{"formula": "Zr2CN", "sg": "#227", "xc": "DFT (LDA)", "remark": "doubtful: it includes the strain energy of another functional's geometry", "energy relative to the ordered R-3m structure [meV/atom]": -0.022}
{"formula": "ordered Mg0.5Zn0.5O", "sg": "#74", "xc": "SevenNet-l3i5 (machine-learned potential)", "energy relative to the ordered R-3m structure [meV/atom]": 0.210}
{"formula": "ordered Ta0.5Nb0.5C", "sg": "#123", "xc": "PET-MAD-S 1.6 (machine-learned potential)", "energy relative to the ordered R-3m structure [meV/atom]": 3.732}
{"formula": "RhCo", "sg": "Fd-3m", "xc": "RPBE", "remark": "doubtful: it includes the strain energy of another functional's geometry", "energy relative to the ordered R-3m structure [meV/atom]": -4.777}
{"formula": "AuPt", "sg": "#123", "xc": "PET-OMAD-S (machine-learned potential)", "energy relative to the ordered R-3m structure [meV/atom]": 37.79}
{"formula": "FeCo", "sg": "#74", "xc": "MEAM (force field)", "remark": "doubtful: it relaxed to a cell whose proportions differ from the given one's by over 8%", "energy relative to the ordered R-3m structure [meV/atom]": 14.23}
{"formula": "ordered Sc0.5Ga0.5N", "sg": "#227", "xc": "DFT-PBEsol", "energy relative to the ordered R-3m structure [meV/atom]": 6.327}
{"formula": "L10 NiCo", "xc": "MEAM (force field)", "energy relative to the ordered R-3m structure [meV/atom]": 7.601}